First-principles data

Compound; Space group; Case; Functional; Result
WTeMo2O12; I4mm; -; PBE; average volume per atom 14 Å^3/atom
monoclinic Cr1 Mn2 O4; C2/c, no. 15; -; vdW-DF-cx; largest local spin magnetic moment μ_spin 4.258 μ_B
monoclinic ordered Ge₀.₂₅Si₀.₇₅; Cm, no. 8; -3% (001) biaxial strain, out-of-plane dimension fixed; GFN1-xTB (tight binding); calculated band gap 0.2 eV
rhombohedral Ge1 Si13; R3m, no. 160; -; GFN1-xTB (tight binding); "speed of sound (shear waves, polycrystal) 4.419 km s⁻¹; Debye temperature from elastic constants 521.4 K"